an O vacancy with added 2 F near the interface of HfSiO4 on Si(001), 0.4 Å into the amorphous HfSiO4 from interface 1, the upper (001) face of Si against HfSiO4 by HISS (remark: one site in one model; not checked against measurements) → energy released on binding 2 free F atoms at constant charge 0 10.42 eV, binding energy relative to 2 atomic F (positive if bound), Fermi level at the center of the Si bandgap 10.42 eV, binding energy relative to 2 atomic F (positive if bound), EF = E_VBM + Eg of Si 10.42 eV
O vacancy with 2 added F atoms near the amorphous SiO2/amorphous InGaZnO4 interface, at a depth of 6.3 Å in amorphous InGaZnO4 from interface 2 by hybrid DFT (HSE06) (remark: one site in one model; an unsure charge correction; a lower structure may be missing; its depth differs with its charge; not checked against measurements) → total energy gain from adding 2 free F atoms, with the Fermi level at the top of the valence band of amorphous InGaZnO4 3.37 eV, total binding energy with respect to 2 isolated F atoms (positive = stable), Fermi level at the middle of the a-InGaZnO4 band gap 5.99 eV, binding energy against dissociation into 2 free F atoms (positive = bound), at EF = EC of amorphous InGaZnO4 8.62 eV
a regular As-As bond with added 2 F near the interface of Al2O3 on As-terminated GaAs(001), 1.0 Å into the GaAs from interface 1, the upper As-terminated (001) face of GaAs against Al2O3 by HISS (remark: one site in one model; the passivant doesn't stay bonded at the defect; the defect moves or rebonds away from this site; not checked against measurements) → energy released on binding 2 free F atoms at constant charge -1 9.76 eV, dissociation energy into 2 free F atoms, Fermi level at the VBM of GaAs 9.80 eV, binding energy of 2 F atoms with respect to free atoms, positive for bound, Fermi level at the middle of the GaAs band gap 11.42 eV, energy gained on binding 2 isolated fluorine atoms, Fermi level at the CBM of GaAs 13.03 eV
V_O + 2 F near the m-HfO2(001)/a-SiO2 interface, 0.8 Å inside the m-HfO2 layer, measured from interface 2 by HISS (remark: one site in one model; a lower state of another sort isn't counted; not checked against measurements) → binding energy (positive if bound) relative to 2 free F atoms (Fermi level at the VBM of monoclinic HfO2) 4.05 eV, binding energy (positive if bound) relative to 2 free F atoms (Fermi level at mid-gap of monoclinic HfO2) 10.56 eV